Simulation summary

antipolar orthorhombic (Pbca) HfO2 doped with 3.12 cat.% C (zero external stress, random alloy modelled by one Hf31CO64 SQS) was studied in HSE06 on r2SCAN+rVV10 geometries (remark: not checked against measurements), where its energy referenced to the polar Pca21 structure equals -9.8 meV per formula unit.